Crystal  Symmetry  System  Method  DOS within ~0.2 eV of EF [states/eV per atom]
TiFeCuAl  F-43m  (110) facet, 4.1 Å thick film  HSE06  0.555
NbW  Fd-3m  (111) surface, 11.1 Å film  r²SCAN  0.901
YTaAl  P4/nmm  (100) facet, 6.1 Å thick film  HSE06  1.024
V4NiGa  Cmmm  (100) surface, 5.9 Å film  LDA  1.143